Q: What does DFT-HSE06 give for neutral V$_{\mathrm{Ta}}$ in orthorhombic TiTaCo$_{2}$Al$_{4}$ [No. 25] (cell size N$_{atoms}$ = 32)?
A: The density of states N(E) averaged over approximately E$_{F}$ ± 0.4 eV is 0.295 states/eV per atom.

Task: estimate the DFT-HSE06 result for neutral V$_{\mathrm{Ca}}$ in tetragonal CaLaCo$_{4}$P$_{4}$ [No. 123] (cell size N$_{atoms}$ = 40).
Answer: density of states N(E) averaged over approximately E$_{F}$ ± 0.4 eV 0.377 states/eV per atom, electron spin polarization in an energy window around E$_{F}$ 4.16 %, total magnetic moment per cell 14.73 Bohr magnetons and max. atomic spin moment m$_{s}$ 0.979 Bohr magnetons